First-principles data

formula & system & theory & remark & ΔE‡ for a neighboring Cu atom hopping into the vacancy [eV] \\
\hline
a vacancy of Cu in amorphous Cu50Ta50 & mean over sites & PBEsol on r2SCAN geometries & not checked against measurements; a learned potential made the glass; only 2 sites gave a value; sites were chosen for an easy hop of the host's atom & 0.73 \\